Ca₂MgAu₃Ga₄ [P4̄m2] by r²SCAN → interband ε_2 at 3 eV 8.4, interband ε_2 at 5 eV 5.3
Ca₂NiSn₈ [P4/mmm] by r²SCAN → interband ε_2 at 0.5 eV 183, interband ε_2 at 0.75 eV 109, interband ε_2 at 1 eV 83, interband ε_2 at 1.25 eV 58, interband ε_2 at 1.5 eV 39, interband ε_2 at 2 eV 22